DFT results

Formula & Symmetry & Case & Theory & Remark & Result \\
\hline
stannite Cu2CdGeSe4 & I-42m, no. 121 & +2.4% uniaxial strain along [110] & MACE-MPA-0 (machine-learned potential) & - & volume 24.2 Å³/atom \\
NbSe2 (niobium selenide) & P6_3/mmc, no. 194 & -3% biaxial strain in the (0001) plane, other dimensions held & v2-sregTM & - & density of states within about 0.4 eV of the Fermi energy 0.579 states/eV per atom \\
YHBrI & P-3m1, no. 164 & - & HSE06+D3(BJ) & - & calculated band gap 3.96 eV \\
CoP2O6 & P-31m, no. 162 & - & B1WC & not the ground state & magnetic moment 0.33 μ_B/atom \\
ScNiZnAl & F-43m & - & HSE & without LO-TO splitting & highest-frequency Γ mode without LO–TO splitting 285 cm⁻¹ \\
Ga6PAs5 & C2, no. 5 & +1% uniaxial strain along [100] & r²SCAN & - & hole effective mass (harmonic mean over directions) 0.141 mₑ; strain energy 0.765 meV/atom; uniaxial stress (tension positive) 1.100 GPa \\
V2CoIrSi2 (vanadium cobalt iridium silicide) & P-4m2, no. 115 & -2% uniaxial strain along [110] & GGA-PBEsol & - & volume 14.1 Å³/atom \\
CaCoPtSi2 & I-4m2 & - & r²SCAN & - & volume 16.2 Å³/atom \\
SrB2PbO6 & R-3 & - & HSE & - & calculated smallest direct gap 4.247 eV \\
Zr5CdPb3 intermetallic & P6_3/mcm, no. 193 & -1% biaxial strain in the (0001) plane & mTASK & - & calculated band gap 0.00 eV \\
Zn3SnPb2As3Sb3 & Cm, no. 8 & - & SG4 & - & density of states within about 0.4 eV of the Fermi energy 0.155 states/eV per atom \\
ZrAuGa intermetallic & P6_3/mmc, no. 194 & - & HSE & - & volume 18.2 Å³/atom \\
Na2HgMnCl6 & R3 & - & LDA & doubtful & hole effective mass (harmonic mean over directions) 1.218 mₑ \\
C26H12S8 & P-1, no. 2 & at 1 GPa & HSE06+D3(BJ) & doubtful & m_e* 2.09 mₑ \\
ordered HgS0.25Te0.75 & P-43m, no. 215 & - & GGA-PBEsol & without LO-TO splitting & highest-frequency Γ mode without LO–TO splitting 218 cm⁻¹ \\
ordered Hf0.5Ti0.5PdGe2 & P4mm, no. 99 & - & MACE-MPA-0 (machine-learned potential) & - & formation enthalpy -0.51 eV atom⁻¹ \\